gaseous AlCl(NMe3) (name: chloro(trimethylamine)aluminium) was studied in ωB97M-V without VV10//ωB97X-D3(BJ) (remark: not checked against measurements), where its average static electronic dipole polarizability equals 15.7 Å^3.

Within ωB97M-V without VV10//ωB97X-D3(BJ), gaseous V(O)H (name: hydridooxovanadium) (remark: not checked against measurements) is found to have an average static electronic dipole polarizability of 6.14 Å^3.

gaseous SiH2(AsH3) (name: (arsine)dihydridosilicon) was studied in ωB97M-V without VV10//ωB97X-D3(BJ) (remark: not checked against measurements), where its average static electronic dipole polarizability equals 11.1 Å^3.

Within ωB97M-V without VV10//ωB97X-D3(BJ), gaseous Ge(NMe2)3 (name: tris(dimethylamido)germanium) (remark: not checked against measurements) is found to have an average static electronic dipole polarizability of 21.9 Å^3.

Within ωB97M-V without VV10//ωB97X-D3(BJ), gaseous GaMe(NHtBu) (name: (tert-butylamido)(methyl)gallium) (remark: not checked against measurements) is found to have an average static electronic dipole polarizability of 16.4 Å^3.

gaseous IrH2Cl (name: chlorodihydridoiridium) was studied in ωB97M-V without VV10//ωB97X-D3(BJ) (remark: not checked against measurements), where its average static electronic dipole polarizability equals 8.02 Å^3.

Within ωB97M-V without VV10//ωB97X-D3(BJ), gaseous ZnMe (name: methylzinc) (remark: not checked against measurements) is found to have an average static electronic dipole polarizability of 8.33 Å^3.

Within ωB97M-V without VV10//ωB97X-D3(BJ), gaseous ZnCl(hmds) (name: (bis(trimethylsilyl)amido)chlorozinc) (remark: not checked against measurements) is found to have an average static electronic dipole polarizability of 24.7 Å^3.

gaseous Ta(O)Me (name: methyloxotantalum) was studied in ωB97M-V without VV10//ωB97X-D3(BJ) (remark: not checked against measurements; spin-contaminated), where its average static electronic dipole polarizability equals 11.8 Å^3.

Within ωB97M-V without VV10//ωB97X-D3(BJ), gaseous AsCl2(SH) (name: dichloro(sulfanyl)arsine) (remark: not checked against measurements) is found to have an average static electronic dipole polarizability of 12.3 Å^3.

gaseous Mn(OAc) (name: (acetato)manganese) was studied in ωB97M-V without VV10//ωB97X-D3(BJ) (remark: not checked against measurements), where its average static electronic dipole polarizability equals 11.4 Å^3.

Within ωB97M-V without VV10//ωB97X-D3(BJ), gaseous Ru(CO)4(PF3) (name: tetracarbonyl(trifluorophosphine)ruthenium) (remark: not checked against measurements) is found to have an average static electronic dipole polarizability of 17.8 Å^3.

Within ωB97M-V without VV10//ωB97X-D3(BJ), gaseous InFBr2 (name: dibromofluoroindium) (remark: not checked against measurements) is found to have an average static electronic dipole polarizability of 11.5 Å^3.

Within ωB97M-V without VV10//ωB97X-D3(BJ), gaseous Si(allyl)(OMe)3 (name: (allyl)trimethoxysilane) (remark: not checked against measurements) is found to have an average static electronic dipole polarizability of 16.3 Å^3.

Within ωB97M-V without VV10//ωB97X-D3(BJ), gaseous Ga(EtCp) (name: (ethylcyclopentadienyl)gallium) (remark: not checked against measurements) is found to have an average static electronic dipole polarizability of 16.8 Å^3.

Within ωB97M-V without VV10//ωB97X-D3(BJ), gaseous ScH(OMe)2 (name: hydridodimethoxoscandium) (remark: not checked against measurements) is found to have an average static electronic dipole polarizability of 11.2 Å^3.